## β-Ga2O3 (C2/m), N on O's site, threefold (two tetrahedral Ga neighbors) O site, charge -1
PBEsol results
separation between the nitrogen atom and each of its 2 nearest gallium atoms: 1.81 angstrom
radial force constant k_r between N and each of its 2 nearest Ga neighbours: 17.9 eV/Å²
3rd shortest N–Ga interatomic distance: 1.85 angstrom
N–Ga stretching force constant for the 3rd nearest Ga atom: 14.3 eV/Å²

## H interstitial (H_i) near the interface, o-Hf0.5Zr0.5O2(100) on a-SiO2, 2.8 Å deep in the amorphous SiO2 measured from interface #2, number of bonds: 1 to O for charge +1 e, 1 to Si and 1 to Zr for charge -1 e
HSE06 results
remark: one site in one model; its depth differs with its charge
net spin magnetic moment in charge state +1: 0.00 μ_B
d(H–O), shortest bond of the H atom, q = +1: 0.973 angstrom
intrinsic atomic orbital charge, H atom, q = +1: 0.40 e

## TiN(111) + 1 ML O (next-layer N sites) + 1/3 ML H (on O), reaction O-H* + MoOF4 → O-MoOF3* + HF, 0.93 nm² supercell, gas pressure 10 Pa
transition-state theory on optB88-vdW//r2SCAN+rVV10 results
remark: r2SCAN+rVV10 missed its lab check on sticking probabilities; with estimated vibrations
log10 of the reverse rate constant in s⁻¹ at 250 °C: 12.7
log10 γ (γ = reaction probability per collision) at 250 °C: 0.0

## isolated system of one neutral platinum atom and one neutral mercury atom, lowest-energy state found, zero impact parameter, as a function of c.m. collision energy
scalar-relativistic LDA results
remark: not checked against measurements; lacks spin-orbit coupling, which matters here
internuclear separation at closest approach for E = 1 eV: 2.024 angstrom
internuclear separation at closest approach for E = 3 eV: 1.930 angstrom
internuclear separation at closest approach for E = 10 eV: 1.761 angstrom
internuclear separation at closest approach for E = 30 eV: 1.551 angstrom
internuclear separation at closest approach for E = 100 eV: 1.287 angstrom

## gas-phase reaction InMe(NH2)2 → In(NH2)2 + Me
r2SCAN-D4//PBE0-D3(BJ) results
remark: not checked against measurements
bond dissociation enthalpy, ΔH_298: 236.0 kJ mol⁻¹

## CCHCHCHCCHCHC(a) → CCHCHCHC(a) + CHCHC(a) on the rhodium (111) surface
r2SCAN+rVV10//rev-vdW-DF2 results
remark: the same calculation in rev-vdW-DF2 missed its lab check; the slab's lower magnetic state isn't used
activation barrier relative to the adsorbed reactant: 1.37 eV

## amorphous 5:1:3 indium-gallium-zinc oxide, O atom (bonded to 3 In; 2.59 Å from the defect) at interstitial H (charge -1; as H on metal; nearest metals In at 1.8 Å, Zn at 1.9 Å, In at 2.7 Å, Zn at 2.8 Å and Zn at 3.6 Å)
HSE06 on r2SCAN geometries results
remark: such values missed their lab check; a learned potential made the glass; usually not the lowest form at this charge
C_Q (e²qQ/h) of ¹⁷O: 5.17 MHz

## wurtzite Al0.75Sc0.25N with Zn on 4.17% of the cation sites and Zr on 4.17% of the cation sites, stress-free, one quasi-random Al32Sc12Zr2Zn2N48 cell
LDA results
κ_⊥ (static, perpendicular to c, fixed strain): 9.92
clamped static relative permittivity along the c axis: 13.73

## free-standing slab model of the (011) surface of polar orthorhombic Pmn2_1 HfO2 containing 5 cation layers, indexed on a 3.4 × 5.1 × 3.8 Å cell, with 4 H2O taken up on each face per 43 Å² cell, faces named by its polarization as cut
r2SCAN+rVV10 results
remark: not checked against measurements; the film left that phase as it relaxed, and what it became depends on the search
mean QTAIM charge of the cations in cation plane 1 from the surface at the positive end of the polarization: 2.66 e
mean QTAIM charge of the cations in cation plane 2 from the surface at the positive end of the polarization: 2.66 e
mean QTAIM charge of the cations in cation plane 3 from the surface at the positive end of the polarization: 2.66 e
mean QTAIM charge of the cations in cation plane 4 from the surface at the positive end of the polarization: 2.66 e
mean QTAIM charge of the cations in cation plane 5 from the surface at the positive end of the polarization: 2.66 e

## [WO2(C2O4)(OH)2]²⁻(aq), distorted octahedral, singlet, ligand bound by 2 carboxyl O; ligand, in any protonation state: oxalate
B3LYP-D4/C-PCM with no outer waters results
r(W–O_carboxyl): 2.236 angstrom
W–O_oxo distance: 1.748 angstrom
W–O_OH distance: 1.968 angstrom

## wz-Al0.75Sc0.25N:Zn,Zr with 2.08% Zn and 2.08% Zr as percentages of all cation sites, σ = 0, single SQS configuration, Al34Sc12ZrZnN48
HSE06 results
longitudinal acoustic velocity along c (open circuit): 9.12 km/s

## amorphous In2O3, O atom (bonded to 4 In at 2.09 to 2.23 Å), pristine structure from quench run 4
HSE06 on r2SCAN geometries results
remark: such values missed their lab check; a learned potential made the glass; the sign means little, as η is near 1
C_Q (e²qQ/h) of ¹⁷O: 0.99 MHz

## Mo((CH3)3CN)2(CH3NCH2)(N(CH3)2) adsorbed on Si-terminated hexagonal MoSi2(10-11)
r2SCAN+rVV10//rev-vdW-DF2 results
remark: the same calculation in rev-vdW-DF2 missed its lab check
ΔE_form (ref. Mo(s), CH4(g), NH3(g), H2(g)): 9.10 eV

## bond-breaking step that turns adsorbed AlClI into adsorbed AlCl plus iodine adatom on Al/Rh-terminated RhAl(110)
RPBE//rev-vdW-DF2 results
remark: this method puts whole depositions too far uphill; a pose with a barely broken bond is lower
reaction energy E_rxn, non-interacting separate adsorbates: -0.58 eV

## methylated a-SiO2 slab modeling SiOCH, bearing 2.8 Si-CH3 groups and 1.4 OH groups per nm², reaction O-H* + RuCpEt(CO)2 → O-Ru(C5H5)(CO)2* + C2H6 (RuCpEt(CO)2 = dicarbonyl(cyclopentadienyl)(ethyl)ruthenium) at a full inhibitor layer of bis(dimethylamino)dimethylsilane (bound by SiMe2(NMe2)2 + H* → SiC4H12N* + C2H7N; 0.7 per nm²), cell footprint 1.45 nm²
ωB97M-V//r2SCAN+rVV10 results
remark: not checked against measurements; an unconfirmed saddle; one patch of a glass that a learned potential made; the slab may have a lower form
ΔE_TS (vs. separated reactants): 1.51 eV
energy barrier with respect to the adsorbed state: 2.26 eV
inhibitor-induced shift in transition-state energy (inhibited minus uninhibited surface, each at its best site): 0.78 eV

## freestanding (111)-oriented monoclinic ZrO2 (P21/c) thin film with a thickness of 8 cation layers, equilibrium in-plane lattice, per-area values based on the as-cut area, adsorbate-free
PBEsol on r2SCAN+rVV10 geometries results
remark: not checked against measurements
surface energy (mean of both faces): 1.24 J m⁻²
total energy relative to the bulk m-phase (P21/c): 238.0 meV per cation
magnitude of the vacuum-level offset between the two faces: 0.00 eV

## perovskite-type NaNbO3, stress-free, space group Cc, pseudocubic axes a ≤ b ≤ c
PBEsol on r2SCAN+rVV10 geometries results
remark: not checked against measurements; functionals give different space groups
mean Born effective charge Z*_aa of O: -2.89 e
average Born effective charge of O along the b axis: -2.88 e
avg. O Born effective charge (BEC, cc component): -2.88 e

## one K atom on free-standing monolayer 1H-MoSe2 with O in place of one Se of the upper face
rev-vdW-DF2 on r2SCAN+rVV10 geometries results
remark: not checked against measurements
E_a for penetration of the sheet from above, from the landing site: 7.46 eV
energy barrier for penetration through the sheet from below, measured from the landing site: 6.89 eV

## nitrided SiO2/4H-SiC (polar faces), O atom (bonded to 2 Si at 1.64 to 1.67 Å with an angle of 122°; 4.5 Å from the defect's centre; 0.9 Å into the amorphous SiO2 from the interface at the Si face (0001) of 4H-SiC) at an O vacancy (charge 0; 3.0 Å into the amorphous SiO2 from the interface at the Si face (0001) of 4H-SiC) in a stack
PBEsol ΔSCF on HSE06 geometries results
remark: atoms' shifts narrowly missed their lab check; one small model of the interface
ΔE_B(O 1s) referenced to the average line position inside the a-SiO2 layer without the defect: -0.70 eV
initial-state contribution to the O 1s core-level shift relative to the mean line position inside defect-free amorphous SiO2: 0.10 eV
core-hole relaxation contribution to the O 1s chemical shift vs. the defect-free a-SiO2 interior average: -0.80 eV

## Ru(0001)-(2×2) with 0.25 ML of O in hcp sites, Ge atom (in GeH3; bonded to 3 H, and to 3 Ru of the surface) of reacted GeH4 (split into GeH3 (on Ru) and H (on Ru)), adsorbate coverage of 0.99 per nm²
PBEsol ΔSCF on r2SCAN+rVV10 geometries results
remark: not checked against measurements; a 3p hole stands in for the 3d one; other products may be lower
E_B(Ge 3d5/2) + Φ(adsorbate-free surface) − E_B(Ge 3d5/2 of Ge bonded to 4 H in gas-phase GeH4): -2.29 eV

## the aqueous reaction SiF3(OSiH3) + H3PO4 → SiF3(OP(O)(OH)2) + SiH3(OH), undissociated molecules at 1 mol/L in pure water, no explicit solvent
PBE0-D3(BJ)/SMD//B3LYP-D4 results
remark: checked against only a few measurements
reaction free energy at 25 °C: 25.7 kJ mol⁻¹

## CH3I adsorbed on Si-terminated IrSi(011) (axes b < a < c)
RPBE//rev-vdW-DF2 results
remark: the same calculation in rev-vdW-DF2 missed its lab check
adsorption energy ΔE_ads (exothermic negative): 0.02 eV
formation energy relative to CH4(g), HI(g) and H2(g): 0.76 eV

## ruthenium in place of an nickel atom in amorphous Ni60Nb40, site average
r²SCAN results
remark: not checked against measurements; a learned potential made the glass; only 2 sites gave a value; sites were chosen for an easy hop of the host's atom
binding energy with an adjacent nickel vacancy, positive when binding is favorable: 0.10 eV
jump barrier into an adjacent nickel vacancy: 0.33 eV

## α-AlF3 (01-12) surface with one additional AlF3 unit on it, added Al atom (originally bonded to 5 F) carrying 3 Cl (the surface has 3 F fewer), simulation cell with a 1.92 nm² cross-section parallel to the surface
r2SCAN+rVV10 results
remark: a state may be metastable
Bader charge of the Al atom: 2.54 e
summed ligand Bader charge: -2.41 e
outward shift of the Al atom: 0.28 angstrom
minimum bond length of the Al atom to the surface: 1.81 angstrom
number of unbroken bonds between the Al atom and the surface: 2